gas-phase dissociative electron attachment e⁻ + BMe2(SiMe3) → BMe2 + SiMe3⁻
functional: ωB97M-V//ωB97X-D3(BJ)
remark: not checked against measurements
thermochemical threshold energy at 0 K: 2.79 eV